DFT results

[TASK on r²SCAN geometries] Re-substituted InGaZnO4 (R3m, 11.1% of the In sublattice, 1.4×10²¹ cm⁻³), non-SOC calculation, crystal with distinct Ga and Zn layers, ordered array of charge-neutral dopants, undoped lattice constants from r2SCAN (remark: not checked against measurements): centroid of the majority-spin Re d resonance in the conduction band, measured from the valence band maximum = 5.40 eV, bottom of the majority-spin Re d level in the conduction band, above the valence band edge = 4.94 eV, majority-spin Re d band top in the conduction band, referenced to the valence band maximum = 5.81 eV, filling fraction of the majority-spin Re d state in the conduction band = 0.0 %, Re contribution to the Re d level in the conduction band, majority-spin channel = 48 %